DFT results

Q: What does HSE06 on r2SCAN geometries give for an O atom (bonded to 2 In and 1 Ga; 3.07 Å from the defect) at interstitial H (charge -1; as a hydroxyl; nearest metals In at 2.5 Å, Zn at 2.5 Å, In at 2.8 Å, Ga at 2.9 Å and In at 3.0 Å) in InGaZnO4 in a low-density amorphous state at 4.75 g/cm³ (remark: such values missed their lab check; a learned potential made the glass; metals trap two of the electrons, and in HSE06 such forms are almost never as stable as charge +1)?
A: The quadrupole coupling C_Q of ¹⁷O is 6.41 MHz.